Compound & Space group & System & Method & Remark & Result \\
\hline
Al₂BAs₃ & I4̄m2, No. 119 & (110) in-plane biaxial strain of -1% & PET-MAD-S 1.6 (machine-learned potential) & - & volume 19.5 A^3/atom \\
HfWCN & P3m1, No. 156 & - & DFT (PBEsol) & - & volume 11.0 A^3/atom \\
TaMoN₂ & Pmm2, No. 25 & - & DFT (PBEsol) & - & volume 10.3 A^3/atom \\
hexagonal NbB₂ & - & - & DFT (r2SCAN) & without LO-TO splitting & highest optical phonon frequency at Γ 796 cm^-1 \\